At the DFT (r2SCAN) level, Mg-doped wurtzite BeO with Mg on 8.33% of cation sites (stress-free, one quasi-random Be44Mg4O48 cell, lowest unconstrained path found for polarization reversal in 48 formula units) (remark: not checked against measurements) shows an energy barrier for polarization reversal of 43.2 meV per formula unit.

At the DFT (r2SCAN) level, V_O–2H complex near the interface of a-La2O3 on a-SiO2 (0.5 Å into the amorphous La2O3 from interface 1) (remark: one site in one model; its depth differs with its charge; not checked against measurements) shows a binding energy, positive = bound, referenced to 2 separate H interstitial atoms 3.5 Å into the amorphous SiO2, at EF = EC(a-La2O3) of 0.19 eV.

According to DFT (r2SCAN), an In atom (bonded to 6 O; 2.68 Å from the defect) at interstitial H (charge -1; as a hydroxyl; nearest metals Ga at 2.3 Å, Zn at 2.6 Å, In at 2.7 Å, Ga at 2.7 Å and Ga at 3.0 Å) in amorphous oxide with a metal composition of In:Ga:Zn = 3:2:1 (remark: not checked against measurements; a learned potential made the glass; it may ionize in a larger cell; metals trap two of the electrons, and in HSE06 such forms are almost never as stable as charge +1; without the cell's charged background, about 0.2 eV higher per unit of positive charge; with the core hole its sign may differ) has an In 1s XPS binding energy shift (initial-state approximation) referenced to the mean of all In sites in the defect-free film of -0.42 eV and a defect-induced initial-state shift in the In 1s binding energy of the same atom of -0.57 eV.

At the RPBE at r2SCAN's lattice level, Mg on Ti's site next to interstitial H in anatase TiO2 (space group I41/amd) (charge -1, C1 but nearly Cs symmetry) shows a H–O bond length at the defect of 0.977 Å and a H···O distance from the defect H atom to the nearest acceptor it points toward of 2.141 Å.

According to r2SCAN on HSE06 geometries, an interstitial hydrogen atom complexed with an oxygen dopant on a nitrogen site in h-boron nitride (at the measured lattice, charge +1, spin 1/2, about Cs symmetry, nucleus: B with 1 H at 1.35 Å, 2 N at 1.45 Å and 1 O at 1.55 Å, 1.35 Å from the atom with the most spin) has a nuclear quadrupole coupling constant of ¹¹B of -2.15 MHz and a N↑ − N↓ in the atom's Voronoi cell of 0.048 electrons.

According to rev-vdW-DF2, the band of the Hf-O stretch of O bonded to Hf and Si (mixed with the symmetric Si-Cl stretch of Cl bonded to Si; skeletal bend at Si bonded to three Cl and O; one mode per cell) at the reacting site after the step Hf-O-H* + SiCl4 → Hf-O-SiCl3* + HCl (earlier: HfCl4 binds at O-H and loses Cl as HCl, then H2O replaces the grafted group's Cl with OH, releasing HCl (three times)) on α-cristobalite SiO2(101) with 4.9 single silanols per nm² (1.6 nm² cell) (remark: the product may have lower forms) has a ⟨d⟩ of the stretching bonds of 1.973 Å.

At the hybrid DFT (HSE06) level, a tungsten dopant on a gallium site in IGZO (InGaZnO4) (space group P2/m) (Ga and Zn ordered in rows, charge +1, spin 1, about Cs symmetry, nucleus: In with 6 O at 2.14 to 2.23 Å, 3.69 Å from the atom with the most spin, mean of 2 alike) shows a quadrupolar coupling constant CQ of ¹¹⁵In of 153 MHz, a quadrupolar asymmetry parameter ηQ of 0.81, a N↑ − N↓ in the atom's Voronoi cell of 0.007 electrons, a s contribution to the site's PAW-sphere spin magnetisation of 0.005 electrons, a PAW-sphere p spin population of the atom of 0.003 electrons and an atomic d spin population ρd (PAW sphere) of 0.001 electrons.

According to HSE06 on r2SCAN geometries, an O atom (bonded to 4 In; 2.46 Å from the defect) at interstitial H (charge -1; as H on metal; nearest metals In at 1.8 Å, In at 2.3 Å, In at 2.5 Å, In at 3.1 Å and In at 3.1 Å) in amorphous In-Zn-O with In:Zn = 5:1 (remark: such values missed their lab check; a learned potential made the glass; usually not the lowest form at this charge; includes a lasting rearrangement of the glass) has a NQCC C_Q for ¹⁷O of 4.24 MHz.

At the optB88-vdW//rev-vdW-DF2 level, the reaction MoF6(g) + 3/2 SiHCl3(g) + 3/2 H2(g) → Mo(s) + 3/2 SiF4(g) + 9/2 HCl(g) (remark: this method missed its lab check, putting depositions too far uphill) shows a ΔE_rxn (electronic) of -2.42 eV, a free energy change of the reaction at 200 °C, 1 bar of each gas of -3.71 eV, a free energy change of the reaction at 300 °C, 1 bar of each gas of -3.97 eV and a free energy change of the reaction at 400 °C, 1 bar of each gas of -4.24 eV.

According to hybrid DFT (HSE06), W on Al's site in wurtzite AlN (space group P63mc) (charge +2, spin 1/2, about Cs symmetry, nucleus: W with 4 N at 1.90 to 1.96 Å, part of the defect and with the most spin) (remark: transition-metal guests' couplings missed their lab check; the orbital term is left out, and may be large; the isotropic part lacks core polarization; in a test radical the isotropic part was over 25% off the all-electron value) has a dipolar hyperfine constant T(¹⁸³W) (A∥ = A_iso + 2T) of 27.1 MHz.

According to r2SCAN+rVV10, the reaction BH3 → BH2* + H* (dissociative adsorption) on Pt(111) clean surface (1.07 nm² cell) (remark: its electronic state is in doubt) has a zero-point correction to E_ads before reaction of -0.01 eV.

At the DFT (r2SCAN) level, a Zn atom (bonded to 4 O; 2.33 Å from the defect) at an O vacancy with one H 2.6 Å away (charge -1; as H on metal; the missing O was bonded to 2 In and 1 Zn; the metals nearest to the vacant site are Zn at 1.7 Å, In at 1.7 Å, In at 1.9 Å, In at 3.2 Å and Zn at 3.7 Å) in amorphous In-Zn-O with In:Zn = 1:2 (remark: such values missed their lab check; a learned potential made the glass; metals trap two of the electrons, and in HSE06 such forms are almost never as stable as charge +1) shows a ⁶⁷Zn NQCC (C_Q) of -15.8 MHz and a ηQ of 0.51.